Simulation summary

Crystal & Case & Functional & Remark & Result \\
\hline
clean monoclinic HfO2(001) & ordered monolayer of the amine C6H7N (R-NH2 → RNH2*, R = phenyl), 3.79 molecules per nm², 2 per cell & rev-vdW-DF2 & this kind of calculation missed its lab check; such tilts were far too large & mean tilt of the tails from the surface normal 35 degrees \\
amorphous InGaZnO4 (cooled at 270 K/ps) & O atom (bonded to 1 Ga and 2 Zn; 2.78 Å from the defect) at an O vacancy holding one H (charge -1; as H on metal; the missing O was bonded to 1 In, 1 Ga and 2 Zn; nearest metals Ga at 1.9 Å, In at 2.2 Å, Zn at 2.2 Å, Zn at 2.7 Å and Zn at 3.6 Å) & HSE06 on r²SCAN geometries & such values missed their lab check; a learned potential made the glass; it may ionize in a larger cell; metals trap two of the electrons, and in HSE06 such forms are almost never as stable as charge +1 & quadrupole coupling C_Q of ¹⁷O 5.22 MHz \\
HfO2 (Pca2₁) doped with Sn at 12.5% of the cation sublattice & stress-free, one quasi-random Hf28Sn4O64 cell & r²SCAN+rVV10 & - & density 10.166 g/cm³; effective polar phonon frequency 306 cm-1 \\
hydroxylated α-Al2O3(0001) (15.3 bridging OH/nm²) & C atom (in C8H11O2Si; bonded to H and 2 C; one of 5 alike) of the adsorbed product of the step O-H* + SiPh(OMe)3 → O-SiPh(OMe)2* + MeOH, coverage 0.73 per nm² & HSE06 ΔSCF on r²SCAN+rVV10 geometries & its lab check passed, but had no case like this; the product may have lower forms & core-level C 1s binding energy (from the vacuum level of the adsorbate-free surface, calibrated to one measured line) 289.41 eV \\
C2H4 adsorbed on Si(111)-(1×1)-H with monolayer H termination of the top Si atoms & coverage 0.87 per nm², reacted: C2H5 (with H from the surface, on Si) & RPBE-D3//r²SCAN+rVV10 & not checked against measurements; other products may be lower & reactive adsorption energy from the gas (negative if exothermic) -1.44 eV \\
monoclinic (P21/c) Hf0.5Zr0.5O2 with S on 3.12% of the anion sites & stress-free, one quasi-random Hf16Zr16O62S2 cell & DFT-PBEsol & not checked against measurements & mean optical permittivity 5.42 \\
O vacancy with added N near the interface of monoclinic HfO2(001) on amorphous SiO2 & 0.2 Å into the monoclinic HfO2 from interface 1 & HISS & one site in one model; a metastable level in HSE06; the same calculation in HSE06 missed its lab check & transition level above valence band of monoclinic HfO2 (0/-1) 2.84 eV \\
CH3C(CH3)CH3 adsorbed on Mo/N-terminated β-Mo2N(001) & - & rev-vdW-DF2 & - & shortest bond from adsorbate C to surface Mo 2.26 Å; C-C bond length within the adsorbate 1.53 Å \\
cubic dititanium carbide & r2SCAN structure & PBEsol + Boltzmann transport with a constant mean free path & the same calculation in r2SCAN missed its lab check & apparent carrier density from the size of the mean Hall coefficient at 295 K 1.73 ×10²² cm⁻³; Hall mobility at 295 K per nm of mean free path 1.60 cm²/(V s) \\
reaction of IrF* with H* to form Ir* and HF* on Si-terminated IrSi(011) (cell with b < a < c) & - & RPBE//rev-vdW-DF2 & this method puts whole depositions too far uphill & reaction energy (each species adsorbed separately) 0.54 eV \\
SiHF2* → SiHF* + F* on Rh(111) & - & harmonic transition-state theory on RPBE//rev-vdW-DF2 & - & log10 of the forward rate constant in s⁻¹ (200 °C) -1.7; log10 of the forward rate constant in s⁻¹ (300 °C) 0.8; log10 of the forward rate constant in s⁻¹ (400 °C) 2.6; log10 of the backward rate constant in s⁻¹ (300 °C, per site at unit coverages) 10.2 \\
a-In–Ga–Zn–O with cation ratio In:Ga:Zn = 10:1:1 & O atom (bonded to 3 In and 1 Zn; 3.93 Å from the defect) at an O vacancy (charge +2; the missing O was bonded to 4 In; nearest metals In at 2.2 Å, In at 2.5 Å, In at 2.6 Å, In at 2.6 Å and In at 3.7 Å) & LAK on r²SCAN geometries & such values missed their lab check; a learned potential made the glass & quadrupole coupling C_Q of ¹⁷O 3.23 MHz \\